DFT results

amorphous HfO₂ surface bearing 6.7 OH groups per nm², reaction O-H* + Hf(NMe2)4 → O-Hf(NMe2)3* + HNMe2 (Hf(NMe2)4 = tetrakis(dimethylamido)hafnium) at a full inhibitor layer of p-toluidine (bound by toluidine + OH* → C7H8N* + H2O; 4.2 per nm²), less one molecule per cell,, 1.19 nm² supercell, gas pressure 10 Pa by transition-state theory on optB88-vdW//r2SCAN+rVV10 (remark: not checked against measurements; from a constrained structure, not a true saddle; one patch of a glass that a learned potential made; with estimated vibrations) => log10(k/s⁻¹) from the adsorbed state at 250 °C -18.3
amorphous SiO₂ surface bearing 4.1 OH groups per nm², reaction Si(OH)(OtBu)3 → C12H27O4Si* + H* (by O-H scission, and then H2O leaves to the gas; Si(OH)(OtBu)3 = tris(tert-butoxy)(hydroxy)silane) at a full inhibitor layer of (dimethylamino)trimethylsilane (bound by SiMe3(NMe2) + H* → SiC3H9* + C2H7N; 2.8 per nm²), 1.45 nm² supercell, gas pressure 10 Pa by transition-state theory on rev-vdW-DF2//r2SCAN+rVV10 (remark: not checked against measurements; a higher saddle may lie on the way; an unconfirmed saddle; one patch of a glass that a learned potential made; the slab has a lower form; with estimated vibrations) => log10(k/s⁻¹) from the adsorbed state at 250 °C -17.3